bare α-Al2O3(0001), surface Al atom (bonded to 3 O, and to S of the adsorbate; 0.3 Å above the adsorbate-free surface's top heavy atom) beside intact adsorbed EtSH, coverage 0.73 per nm²
functional: PBEsol ΔSCF on r2SCAN+rVV10 geometries
remark: its lab check passed, but had no case like this
Al 2p3/2 relative binding energy (substrate line set to zero): -0.16 eV